Simulation summary

compound, symmetry, case, theory, result
NiTa, P4/nmm, -, SevenNet-l3i5 (machine-learned potential), Hill-averaged shear modulus GH 46.05 GPa; Young's modulus (Voigt–Reuss–Hill average) 130.0 GPa; elastic constant C11 270.6 GPa; elastic constant C12 241.2 GPa; elastic constant C13 222.2 GPa; elastic constant C33 305.7 GPa
LaPtP, I41md, -, PET-MAD-S 1.6 (machine-learned potential), Hill-averaged shear modulus GH 39.21 GPa; Young's modulus (Voigt–Reuss–Hill average) 103.8 GPa; elastic constant C11 145.9 GPa; elastic constant C12 67.04 GPa; elastic constant C13 72.95 GPa; elastic constant C33 164.9 GPa
CaCdNi2, R-3m, -, MACE-MPA-0 (machine-learned potential), Hill-averaged shear modulus GH 19.59 GPa; Young's modulus (Voigt–Reuss–Hill average) 52.13 GPa; elastic constant C11 118.7 GPa; elastic constant C12 77.24 GPa; elastic constant C13 19.67 GPa; elastic constant C33 55.01 GPa
ordered PtSn0.5Si0.5S, P2_1, -, PET-MAD-S 1.6 (machine-learned potential), Hill-averaged shear modulus GH 75.15 GPa; Young's modulus (Voigt–Reuss–Hill average) 188.6 GPa; ω_max(Γ) of the simulation cell 378.7 cm-1; mixing enthalpy with respect to Pca21 PtSiS and Pca21 PtSnS 46.24 meV per atom; Poisson's ratio (Voigt–Reuss–Hill average) 0.255; longitudinal wave velocity of the polycrystalline aggregate 4.971 km/s
MoPtRhTa, Pmmm, -, PET-OMAD-S (machine-learned potential), Hill-averaged shear modulus GH 144.9 GPa; Young's modulus (Voigt–Reuss–Hill average) 372.4 GPa; Poisson's ratio (Voigt–Reuss–Hill average) 0.285; longitudinal wave velocity of the polycrystalline aggregate 5.508 km/s; transverse wave speed cT in a polycrystalline solid 3.021 km/s; θD from the mean sound velocity 406.3 K
BaSi2, P4332, -, PBEsol, Hill-averaged shear modulus GH 35.22 GPa; Young's modulus (Voigt–Reuss–Hill average) 88.00 GPa; elastic constant C11 90.00 GPa; elastic constant C12 42.80 GPa; elastic constant C44 46.05 GPa; Poisson's ratio (Voigt–Reuss–Hill average) 0.249
Hf3InN4, Pm-3m, -, MACE-MPA-0 (machine-learned potential), Hill-averaged shear modulus GH 104.3 GPa; Young's modulus (Voigt–Reuss–Hill average) 276.5 GPa; ω_max(Γ) of the simulation cell 389.6 cm-1; mixing enthalpy with respect to Fm-3m HfN and Fm-3m InN 105.8 meV per atom; Poisson's ratio (Voigt–Reuss–Hill average) 0.326; longitudinal wave velocity of the polycrystalline aggregate 5.733 km/s
CaIn2Mg, Fm-3m, -, PBEsol, Hill-averaged shear modulus GH 20.92 GPa; Young's modulus (Voigt–Reuss–Hill average) 53.78 GPa; elastic constant C11 61.60 GPa; elastic constant C12 31.81 GPa; elastic constant C44 26.27 GPa; Poisson's ratio (Voigt–Reuss–Hill average) 0.285
Li2TlBiBr6, R-3, -, PET-OMat-S (machine-learned potential), Hill-averaged shear modulus GH 6.15 GPa; Young's modulus (Voigt–Reuss–Hill average) 15.88 GPa; elastic constant C11 26.02 GPa; elastic constant C12 9.19 GPa; elastic constant C13 7.00 GPa; elastic constant C33 17.96 GPa
FeGa2, Fddd, -, SOGGA, Hill-averaged shear modulus GH 83.92 GPa; Young's modulus (Voigt–Reuss–Hill average) 215.2 GPa; ω_max(Γ) of the simulation cell 317.7 cm-1; Poisson's ratio (Voigt–Reuss–Hill average) 0.282; longitudinal wave velocity of the polycrystalline aggregate 5.675 km/s; transverse wave speed cT in a polycrystalline solid 3.126 km/s
Sr6PbO8, Fm-3m, -, MACE-MPA-0 (machine-learned potential), Hill-averaged shear modulus GH 47.49 GPa; Young's modulus (Voigt–Reuss–Hill average) 118.1 GPa; elastic constant C11 145.2 GPa; elastic constant C12 42.25 GPa; elastic constant C44 45.00 GPa; Poisson's ratio (Voigt–Reuss–Hill average) 0.243
Zn2SiS4, Fd-3m, -, PET-OMat-S (machine-learned potential), Hill-averaged shear modulus GH 33.83 GPa; Young's modulus (Voigt–Reuss–Hill average) 89.21 GPa; elastic constant C11 107.5 GPa; elastic constant C12 69.23 GPa; elastic constant C44 49.57 GPa; ω_max(Γ) of the simulation cell 411.6 cm-1
cristobalite-type boron orthophosphate, I-4, at p = 4 GPa, PET-OMAD-S (machine-learned potential), Hill-averaged shear modulus GH 62.66 GPa; Young's modulus (Voigt–Reuss–Hill average) 144.4 GPa; elastic constant C11 154.4 GPa; elastic constant C12 -26.46 GPa; elastic constant C13 59.91 GPa; elastic constant C33 176.6 GPa
AgBaSSe2Y, Cmcm, -, PET-MAD-S 1.6+D3(BJ) (machine-learned potential), Hill-averaged shear modulus GH 29.40 GPa; Young's modulus (Voigt–Reuss–Hill average) 74.07 GPa; Poisson's ratio (Voigt–Reuss–Hill average) 0.260; longitudinal wave velocity of the polycrystalline aggregate 3.997 km/s; transverse wave speed cT in a polycrystalline solid 2.277 km/s; θD from the mean sound velocity 255.7 K
ordered Sc0.5In0.5N, C2/m, -, PBEsol, Hill-averaged shear modulus GH 115.0 GPa; Young's modulus (Voigt–Reuss–Hill average) 288.2 GPa; Poisson's ratio (Voigt–Reuss–Hill average) 0.253; longitudinal wave velocity of the polycrystalline aggregate 7.282 km/s; transverse wave speed cT in a polycrystalline solid 4.188 km/s
Mo4Nb2W, R3m, -, SevenNet-l3i5 (machine-learned potential), Hill-averaged shear modulus GH 41.66 GPa; Young's modulus (Voigt–Reuss–Hill average) 118.3 GPa; elastic constant C11 303.9 GPa; elastic constant C12 223.2 GPa; elastic constant C13 214.7 GPa; elastic constant C33 297.2 GPa
Ca2LiNS, P4/mmm, -, PET-OMat-S (machine-learned potential), Hill-averaged shear modulus GH 52.71 GPa; Young's modulus (Voigt–Reuss–Hill average) 123.8 GPa; elastic constant C11 151.1 GPa; elastic constant C12 32.80 GPa; elastic constant C13 8.06 GPa; elastic constant C33 170.3 GPa
β-sodium azide, -, -, SevenNet-0 (machine-learned potential), Hill-averaged shear modulus GH 12.08 GPa; Young's modulus (Voigt–Reuss–Hill average) 31.59 GPa; elastic constant C11 36.17 GPa; elastic constant C12 12.07 GPa; elastic constant C13 19.88 GPa; elastic constant C33 102.1 GPa
Hf2Nb2VN5, P3m1, -, PET-OMAD-S (machine-learned potential), Hill-averaged shear modulus GH 171.2 GPa; Young's modulus (Voigt–Reuss–Hill average) 426.6 GPa; elastic constant C11 497.1 GPa; elastic constant C12 146.5 GPa; elastic constant C13 147.1 GPa; elastic constant C33 660.2 GPa
Br6HgRbSc, P312, -, MACE-MPA-0 (machine-learned potential), Hill-averaged shear modulus GH 3.77 GPa; Young's modulus (Voigt–Reuss–Hill average) 10.05 GPa; elastic constant C11 24.60 GPa; elastic constant C12 13.61 GPa; elastic constant C13 6.29 GPa; elastic constant C33 8.06 GPa
C2NiSc, Amm2, -, PET-OMAD-S (machine-learned potential), Hill-averaged shear modulus GH 89.02 GPa; Young's modulus (Voigt–Reuss–Hill average) 227.7 GPa; Poisson's ratio (Voigt–Reuss–Hill average) 0.279; longitudinal wave velocity of the polycrystalline aggregate 7.543 km/s; transverse wave speed cT in a polycrystalline solid 4.179 km/s; θD from the mean sound velocity 635.0 K
MgPb2I6, C2/m, -, PET-MAD-S 1.6+D3(BJ) (machine-learned potential), Hill-averaged shear modulus GH 6.78 GPa; Young's modulus (Voigt–Reuss–Hill average) 17.31 GPa; Poisson's ratio (Voigt–Reuss–Hill average) 0.276
Cl6MgRbSc, P312, -, PET-OMAD-S (machine-learned potential), Hill-averaged shear modulus GH 8.11 GPa; Young's modulus (Voigt–Reuss–Hill average) 21.19 GPa; elastic constant C11 36.52 GPa; elastic constant C12 15.70 GPa; elastic constant C13 10.32 GPa; elastic constant C33 23.84 GPa
Ca5OSe4, I-4m2, -, MACE-MPA-0+D3(BJ) (machine-learned potential), Hill-averaged shear modulus GH 7.00 GPa; Young's modulus (Voigt–Reuss–Hill average) 19.86 GPa; elastic constant C11 67.53 GPa; elastic constant C12 40.11 GPa; elastic constant C13 29.97 GPa; elastic constant C33 44.89 GPa